Compound & Space group & System & Functional & Remark & Result \\
\hline
SnSSe & P$\bar{3}$m1, #164 & free-standing 2D crystal, 4 layers & PBE+D3(BJ) & - & cleavage energy 0.37 J m-2 \\
BiScSb$_{2}$Se$_{2}$Te$_{4}$ & - & free-standing 2D crystal & GGA-PBEsol & doubtful: it includes the strain energy of another functional's geometry & mixing energy relative to isostructural BiSb$_{3}$Se$_{2}$Te$_{4}$ and BiSc$_{3}$Se$_{2}$Te$_{4}$ sheets -2.749 meV/atom \\